First-principles data

- trigonal LaAl2Si2 [No. 164], +3% (0001) biaxial strain: r2SCAN-L atomic volume 22.3 Å³ per atom
- tetragonal ordered Ta1.5Nb0.5W [No. 123]: PET-OMat-S (machine-learned potential) atomic volume 17.5 Å³ per atom
- tetragonal ScLa2Y [No. 123]: optB88-vdW atomic volume 32.1 Å³ per atom
- trigonal RbKCu2Se2 [No. 164]: PET-OMat-S+D3(BJ) (machine-learned potential) atomic volume 24.2 Å³ per atom
- orthorhombic Sc2ZrN2 [No. 71]: PET-OMat-S (machine-learned potential) atomic volume 14.3 Å³ per atom
- monoclinic ordered Ga0.5Sc0.5N [No. 12]: DFT-PBEsol atomic volume 10.4 Å³ per atom
- monoclinic CuAlSeS [No. 9]: r2SCAN+SOC atomic volume 19.9 Å³ per atom
- AuRhS2 [R-3m]: DFT-PBEsol atomic volume 18.5 Å³ per atom
- MgTiCu4In2 [P4/mmm]: DFT (r2SCAN) atomic volume 15.3 Å³ per atom
- InAl3P3As [Pmm2], +1.5% biaxial strain in the (001) plane: DFT (LDA) atomic volume 22.0 Å³ per atom
- rhombohedral Zr2Cr3Ir [No. 166]: DFT-PBEsol atomic volume 15.0 Å³ per atom
- tetragonal SrAl2SnSi [No. 107]: PET-OMAD-S (machine-learned potential) (remark: doubtful: it relaxed to a cell whose proportions differ from the given one's by over 8%) atomic volume 23.2 Å³ per atom